Simulation summary

Crystal & Symmetry & Case & Functional & Average surface stress (fxx + fyy)/2 (positive in tension) [N/m] \\
\hline
MnFe2B4 (011) & No. 71 & terminated by a half-occupied layer of Mn, with B beneath & DFT (r2SCAN) & 2.4 \\